Calculated properties

Within GGA-PBEsol, the (001) ZrSnO$_{4}$ surface (space group I4$_{1}$/amd, No. 141) (film 3.4 angstroms in thickness) is found to have an electron affinity χ of 5.57 eV.

The (010) surface of LuTaO4 (space group Pc) (15.1 Å film) was studied in DFT-LDA, where its electron affinity χ equals 3.96 eV.